r²SCAN+rVV10 gives TaSiAs (100) (space group P4/nmm, No. 129) (d_slab = 7.0 Å) a mean density of states in a window of roughly ±0.2 eV centred on E_F of 0.584 states/eV per atom.
DFT-PBEsol predicts that WMoN₂ (112̄0) (space group P3m1, No. 156) (d_slab = 4.4 Å) has a mean density of states in a window of roughly ±0.2 eV centred on E_F of 0.484 states/eV per atom.
DFT-r2SCAN gives Ni₂B (dinickel boride) (space group I4/mcm, No. 140) a mean density of states in a window of roughly ±0.2 eV centred on E_F of 0.581 states/eV per atom.
DFT (LDA) predicts that a (100) thin film of TiSi (titanium monosilicide) (approx. thickness 7 Å, Zr instead of the outermost Ti) has a mean density of states in a window of roughly ±0.2 eV centred on E_F of 0.535 states/eV per atom.
DFT-r2SCAN predicts that VW₃ (space group Cmmm, No. 65) has a mean density of states in a window of roughly ±0.2 eV centred on E_F of 0.461 states/eV per atom and an average band velocity magnitude at E_F of 6.089 10⁵ m/s.
DFT-PBE predicts that the (001) surface of Fe3Ni2 (space group C2/m) (11.0 Å film) has a mean density of states in a window of roughly ±0.2 eV centred on E_F of 0.952 states/eV per atom, a spin polarisation near the Fermi level of -57.77 % and a maximum local spin moment of 2.735 μ_B.
DFT (LDA) gives FeB₄ (iron tetraboride) (space group Pnnm, No. 58) a mean density of states in a window of roughly ±0.2 eV centred on E_F of 0.354 states/eV per atom.
DFT-r2SCAN predicts that orthorhombic palladium monosilicide (010) (d_slab = 5.2 Å) has a mean density of states in a window of roughly ±0.2 eV centred on E_F of 0.386 states/eV per atom.
DFT-PBE gives CoPd (112̄0) (space group P6̄m2, No. 187) (d_slab = 5.3 Å) a mean density of states in a window of roughly ±0.2 eV centred on E_F of 1.336 states/eV per atom, a spin polarisation near the Fermi level of -80.56 % and a maximum local spin moment of 2.061 μ_B.
DFT (LDA) gives InGa (110) (space group Pm3̄m, No. 221) (d_slab = 12.5 Å) (remark: doubtful) a mean density of states in a window of roughly ±0.2 eV centred on E_F of 0.506 states/eV per atom.
DFT-PBE gives orthorhombic platinum monogermanide (001) (d_slab = 12.2 Å) a mean density of states in a window of roughly ±0.2 eV centred on E_F of 0.376 states/eV per atom.
DFT-PBE gives MgAl₂ (space group P3̄m1, No. 164) a mean density of states in a window of roughly ±0.2 eV centred on E_F of 0.366 states/eV per atom and an average band velocity magnitude at E_F of 11.56 10⁵ m/s.
DFT-PBEsol gives PtSeTe (101̄0) (space group P3̄m1, No. 164) (d_slab = 6.8 Å) a mean density of states in a window of roughly ±0.2 eV centred on E_F of 0.176 states/eV per atom.
DFT-PBE predicts that GeAlAsSe (110) (space group P4/mmm, No. 123) (d_slab = 10.9 Å) has a mean density of states in a window of roughly ±0.2 eV centred on E_F of 0.215 states/eV per atom.
DFT (LDA) predicts that B27 iron monoboride (001) (d_slab = 5.9 Å) has a mean density of states in a window of roughly ±0.2 eV centred on E_F of 0.689 states/eV per atom, a spin polarisation near the Fermi level of -47.39 % and a maximum local spin moment of 1.800 μ_B.
DFT-PBE predicts that Pt₂GeSi (010) (space group Pmc2₁, No. 26) (d_slab = 12.2 Å) has a mean density of states in a window of roughly ±0.2 eV centred on E_F of 0.479 states/eV per atom.
DFT (LDA) predicts that a (100) thin film of TaTiSi₂ (~10 Å thick, indexed on the ordered crystal's axes) has a mean density of states in a window of roughly ±0.2 eV centred on E_F of 0.636 states/eV per atom.
DFT (LDA) predicts that Ni₂MnIn (110) (space group Fm3̄m, No. 225) (d_slab = 8.6 Å) has a mean density of states in a window of roughly ±0.2 eV centred on E_F of 0.699 states/eV per atom, a spin polarisation near the Fermi level of -14.11 % and a maximum local spin moment of 3.766 μ_B.
DFT-PBEsol predicts that TiNiSi2 (space group Pmn21) has a mean density of states in a window of roughly ±0.2 eV centred on E_F of 0.369 states/eV per atom.
r²SCAN+rVV10 predicts that the (010) surface of Ta3Mo2 (space group Fmmm) (4.6 Å film) has a mean density of states in a window of roughly ±0.2 eV centred on E_F of 1.220 states/eV per atom.
DFT-PBE predicts that a (111) thin film of In (indium metal) (approx. thickness 8 Å, Ti instead of the outermost In) (remark: doubtful) has a mean density of states in a window of roughly ±0.2 eV centred on E_F of 1.240 states/eV per atom.
DFT-PBEsol predicts that ZrN (zirconium(III) nitride) (space group P6₃/mmc, No. 194) has a mean density of states in a window of roughly ±0.2 eV centred on E_F of 0.261 states/eV per atom and an average band velocity magnitude at E_F of 4.744 10⁵ m/s.
PBE+D3(BJ) predicts that a two-dimensional crystal of VSnS₄ (space group P2/m, No. 10) (layer count 2) has a mean density of states in a window of roughly ±0.2 eV centred on E_F of 0.381 states/eV per atom, a spin polarisation near the Fermi level of 72.59 % and a maximum local spin moment of 0.826 μ_B.
DFT-PBEsol predicts that zinc-blende tantalum(IV) carbide has a mean density of states in a window of roughly ±0.2 eV centred on E_F of 0.362 states/eV per atom and an average band velocity magnitude at E_F of 6.941 10⁵ m/s.
DFT-PBEsol gives RhCuAl₄ (100) (space group I422, No. 97) (d_slab = 6.0 Å) a mean density of states in a window of roughly ±0.2 eV centred on E_F of 0.631 states/eV per atom.
DFT-PBE predicts that δ-AuSn (space group P6₃/mmc, No. 194) has a mean density of states in a window of roughly ±0.2 eV centred on E_F of 0.333 states/eV per atom and an average band velocity magnitude at E_F of 11.51 10⁵ m/s.
optB86b-vdW gives a two-dimensional crystal of 3R-niobium(IV) selenide (1 ML) a mean density of states in a window of roughly ±0.2 eV centred on E_F of 0.889 states/eV per atom.
PBEsol+D3(BJ) predicts that S (elemental sulfur) (space group Pm3̄m, No. 221) has a mean density of states in a window of roughly ±0.2 eV centred on E_F of 0.445 states/eV per atom and an average band velocity magnitude at E_F of 15.05 10⁵ m/s.
DFT-PBE gives the (10-10) surface of ZrRu2 (space group P63/mmc) (13.3 Å film) a mean density of states in a window of roughly ±0.2 eV centred on E_F of 1.300 states/eV per atom.
DFT-PBE predicts that WGeSi (space group I4mm) has a mean density of states in a window of roughly ±0.2 eV centred on E_F of 0.167 states/eV per atom and an average band velocity magnitude at E_F of 4.929 10⁵ m/s.
DFT-PBEsol predicts that SiC (carborundum) (space group Ama2, No. 40) has a mean density of states in a window of roughly ±0.2 eV centred on E_F of 0.190 states/eV per atom.
DFT-PBEsol gives a (110) thin film of RuIr (film thickness ~8 Å, {100}-oriented with respect to the parent cubic axes, Ag in place of the outermost Ir) a mean density of states in a window of roughly ±0.2 eV centred on E_F of 1.221 states/eV per atom.